Calculated properties

| formula | symmetry | system | method | surface energy γ [J m⁻²] |
|---|---|---|---|---|
| ThGeO$_{4}$ (thorium orthogermanate) | I4$_{1}$/a, No. 88 | (103) face | r2SCAN meta-GGA | 1.24 |
| CuHgBeAlTe$_{4}$(100) slab | I-4, No. 82 | - | r2SCAN+rVV10 | 0.55 |